Computed values

r²SCAN predicts that Ga3AlBSb5 (space group R3m, no. 160) ((0001) plane strained biaxially by +3%, remaining dimensions unchanged) has a density of states N(E) averaged over approximately E_F ± 0.2 eV of 0.046 states/eV per atom, an energy relative to the unstrained structure of 19.98 meV/atom and an avg. in-plane stress (+ = tension) of 3.699 GPa. PBEsol gives Mg5NiIn (space group P4/mmm, no. 123) (-1.5% (001) biaxial strain) a density of states N(E) averaged over approximately E_F ± 0.2 eV of 0.401 states/eV per atom and an avg. in-plane stress (+ = tension) of -0.485 GPa. WC predicts that MgRuCuZn (space group Pmmm, no. 47) has a density of states N(E) averaged over approximately E_F ± 0.2 eV of 0.434 states/eV per atom and a ⟨v_F⟩ of 4.281 10⁵ m/s. TASK predicts that Mn4AgAl5 (space group P4/mmm) has a density of states N(E) averaged over approximately E_F ± 0.2 eV of 0.457 states/eV per atom, a spin polarization ratio near the Fermi energy of -36.83 % and a maximum local spin moment of 3.282 Bohr magnetons. M06-SX predicts that ScNi4Cu (space group F-43m) has a density of states N(E) averaged over approximately E_F ± 0.2 eV of 0.287 states/eV per atom. MS-B86bl predicts that 3R-TaSe2 (space group R3m) (at 2 GPa) has a density of states N(E) averaged over approximately E_F ± 0.2 eV of 0.761 states/eV per atom and a ⟨v_F⟩ of 2.866 10⁵ m/s. LDA predicts that Ni5Al4Ge (space group P4/mmm) has a density of states N(E) averaged over approximately E_F ± 0.2 eV of 0.382 states/eV per atom. r²SCAN predicts that SnIn2GeP4 (space group Fmm2, no. 42) ((001) plane strained biaxially by +3%, remaining dimensions unchanged) has a density of states N(E) averaged over approximately E_F ± 0.2 eV of 0.102 states/eV per atom, an energy relative to the unstrained structure of 20.07 meV/atom and an avg. in-plane stress (+ = tension) of 4.262 GPa. PBEsol gives CrWN2 (space group Pmm2) (-1.6% biaxial strain in the (001) plane) a density of states N(E) averaged over approximately E_F ± 0.2 eV of 0.583 states/eV per atom, a ⟨v_F⟩ of 3.533 10⁵ m/s, an energy relative to the unstrained structure of 13.42 meV/atom and an avg. in-plane stress (+ = tension) of -14.82 GPa. r²SCAN predicts that Zn8In (space group I4/mmm, no. 139) (remark: doubtful) has a density of states N(E) averaged over approximately E_F ± 0.2 eV of 0.287 states/eV per atom. r2SCAN+D3(BJ)-ATM+SOC predicts that Pt2Pd3Si4 (space group P3m1, no. 156) (10 GPa) has a density of states N(E) averaged over approximately E_F ± 0.2 eV of 0.337 states/eV per atom. mBEEF predicts that Ti2S (space group P63/mmc, no. 194) (lattice parameters set to Ti2Se values) has a density of states N(E) averaged over approximately E_F ± 0.2 eV of 0.842 states/eV per atom. HSE06 predicts that MoAu5 (space group P-62m, no. 189) (-1% (0001) biaxial strain) has a density of states N(E) averaged over approximately E_F ± 0.2 eV of 0.309 states/eV per atom, a spin polarization ratio near the Fermi energy of 6.06 %, a maximum local spin moment of 1.203 Bohr magnetons, an energy relative to the unstrained structure of 3.378 meV/atom and an avg. in-plane stress (+ = tension) of -3.397 GPa. rSCAN gives Fe6GaGe (space group P4/mmm) a density of states N(E) averaged over approximately E_F ± 0.2 eV of 0.439 states/eV per atom, a spin polarization ratio near the Fermi energy of 12.33 % and a maximum local spin moment of 2.627 Bohr magnetons. LAK gives TaRuNiSi3 (space group R3m, no. 160) a density of states N(E) averaged over approximately E_F ± 0.2 eV of 0.343 states/eV per atom. LDA gives CTe2 (space group Cmce, no. 64) (3 GPa) a density of states N(E) averaged over approximately E_F ± 0.2 eV of 0.245 states/eV per atom. revTPSS gives Rh4CuAl3 (space group Pmmm, no. 47) (4.5 GPa) a density of states N(E) averaged over approximately E_F ± 0.2 eV of 0.413 states/eV per atom. PBEsol predicts that NbMo5 (space group Cmmm, no. 65) has a density of states N(E) averaged over approximately E_F ± 0.2 eV of 0.541 states/eV per atom, a Hill-averaged shear modulus G_H of 114.6 GPa, a polycrystalline Young's modulus (Hill) of 300.2 GPa, a VRH Poisson's ratio of 0.310, a longitudinal sound velocity v_l (polycrystalline) of 6.406 km/s and a transverse wave speed c_T in a polycrystalline solid of 3.364 km/s. PBEsol gives Hf2Re3Fe (space group R-3m) (on the lattice of Hf2Mn3Fe) a density of states N(E) averaged over approximately E_F ± 0.2 eV of 0.997 states/eV per atom, a spin polarization ratio near the Fermi energy of 5.86 % and a maximum local spin moment of 0.569 Bohr magnetons. HSE12 gives LaCuPb (space group P63mc) (on the lattice of DyCuPb) a density of states N(E) averaged over approximately E_F ± 0.2 eV of 0.110 states/eV per atom. r²SCAN gives Ti3MoAl2 (space group P4/mmm, no. 123) (6 GPa) a density of states N(E) averaged over approximately E_F ± 0.2 eV of 0.605 states/eV per atom. SCAN+rVV10 predicts that Pd2AuIn (space group P4/mmm, no. 123) has a density of states N(E) averaged over approximately E_F ± 0.2 eV of 0.171 states/eV per atom and a ⟨v_F⟩ of 6.430 10⁵ m/s. LDA predicts that CV2 (space group P-3m1, no. 164) (-1.2% strain applied along the [0001] axis) has a density of states N(E) averaged over approximately E_F ± 0.2 eV of 0.621 states/eV per atom and a ⟨v_F⟩ of 2.140 10⁵ m/s. LAK gives Pt2Si (space group P63/mmc, no. 194) a density of states N(E) averaged over approximately E_F ± 0.2 eV of 0.373 states/eV per atom.